First-principles data

SnSi4Ge2C (space group Cm, no. 8), -4.5% isotropic strain within the (001) plane by GFN1-xTB (tight binding) => lowest zone-centre optic mode frequency (negative when imaginary) 40.60 cm-1
Cs2K3NaH4F2 (space group C2, no. 5) by DFT-PBEsol => frequency of the highest optical mode at Γ in the computed cell 870.8 cm-1
Ga3P2As (space group I-4m2, no. 119), -3% biaxial (001) strain at constant perpendicular cell length by SCAN => calculated VBM–CBM gap 1.4 eV
YTi3 (space group P63/mmc), on the lattice of YZr3 by DFT-r2SCAN (remark: doubtful) => room-temperature resistivity 161 μΩ cm
HfMoNiSi2 (space group I-4m2, no. 119) by vdW-DF-C09 => density of electronic states g(E) within roughly 0.2 eV on either side of the Fermi level 0.720 states/eV per atom
SnGe8C3 (space group Pmm2, no. 25) by GFN1-xTB (tight binding) => density of electronic states g(E) within roughly 0.4 eV on either side of the Fermi level 0.225 states/eV per atom
zirconium(IV) bromide (space group P2/c, no. 13) by HSE06+D3 => mean atomic volume 35 Å3/atom
Nb4PdAg (space group Cmmm, no. 65) by WC => density of electronic states g(E) within roughly 0.2 eV on either side of the Fermi level 0.585 states/eV per atom
WTi2C3 (space group Cm, no. 8) by DFT-HSE06 => calculated VBM–CBM gap 0.0 eV
HfPbO4 (space group Pmmm, no. 47) by r²SCAN0 => calculated direct band gap 2.730 eV
thallium bismuth ditelluride (space group R3m, no. 160) by DFT (LDA) (remark: without LO-TO splitting) => top zone-centre optical mode 118 cm-1
La3ZnSn2 (space group P4/mmm) by DFT-PBEsol => mean atomic volume 28 Å3/atom
Co4Ni4AsP3 (space group I4mm, no. 107), at 10 GPa by DFT-HSE06 => density of electronic states g(E) within roughly 0.4 eV on either side of the Fermi level 0.184 states/eV per atom
In4NPAs2 (space group P-4m2) by DFT-PBEsol => K_0 71 GPa
SrMg3Cd2 (space group P6/mmm, no. 191) by DFT-PBEsol => lowest zone-centre optic mode frequency (negative when imaginary) 72.90 cm-1, ab-plane electron-phonon resistivity at 300 K 16.93 μΩ cm, ρ_c (phonon-limited, 300 K) 13.61 μΩ cm, electron-phonon coupling constant λ 0.351, electron mean free path at 300 K 9.826 nm
germanium ditelluride (space group Pbcn, no. 60) by DFT (LDA) => mean atomic volume 29 Å3/atom
pyrite-type platinum diarsenide by PET-OMAD-S (machine-learned potential) => Voigt–Reuss–Hill shear modulus 76.95 GPa, Young's modulus E in the Hill approximation 195.7 GPa, stiffness matrix element C11 274.5 GPa, stiffness matrix element C12 76.67 GPa, stiffness matrix element C44 65.00 GPa, isotropic Poisson ratio (VRH) 0.271
TiSn3S6Te2 (space group P3m1, no. 156) by HSE06+D3(BJ) => density of electronic states g(E) within roughly 0.4 eV on either side of the Fermi level 0.146 states/eV per atom, Voigt–Reuss–Hill shear modulus 24.25 GPa, Young's modulus E in the Hill approximation 60.99 GPa, stiffness matrix element C11 117.4 GPa, stiffness matrix element C12 40.51 GPa, stiffness matrix element C13 16.47 GPa
Sc4C2SbP (space group P-6m2) by DFT-HSE06 => lowest zone-centre optic mode frequency (negative when imaginary) 72.62 cm-1
AlB2-type zirconium boride, -0.8% axial strain in the [1-100] direction by DFT-PBEsol => density of electronic states g(E) within roughly 0.2 eV on either side of the Fermi level 0.100 states/eV per atom, strain energy E_s 1.132 meV per atom, σ (uniaxial, tension positive) -4.521 GPa
Ba4SrTe5 (space group R-3m, no. 166), +3.6% axial strain in the [0001] direction by DFT-r2SCAN => lowest zone-centre optic mode frequency (negative when imaginary) 33.44 cm-1
Li2HgSnSeTe3 (space group Cm, no. 8), +2.4% axial strain in the [010] direction by GW (G0W0 from r²SCAN) => calculated direct band gap 1.378 eV
Ba2SrHf2O7 (space group I4/mmm) by DFT-HSE06 => lowest zone-centre optic mode frequency (negative when imaginary) 23.17 cm-1
Ag2Cu2TiS4 (space group I-42m) by r²SCAN+SOC => harmonic mean of the directional hole effective masses 1.062 m_e